First-principles data

We ran r²SCAN on Sn substituting for Ta in Zr2TaRh in P4/mmm (1 in 8) and found that its lattice parameter a is 3.288 Å, its lattice parameter c is 7.032 Å, its ⟨dNN⟩ (dopant site, 14-fold coordination) is 3.166 Å and its volume change per atom is 0.331 %.